First-principles data

Within r2SCAN meta-GGA, the (100) surface of AuPS4 (space group I-4) (16.4 Å film) is found to have a valence band maximum below the vacuum level of 5.92 eV.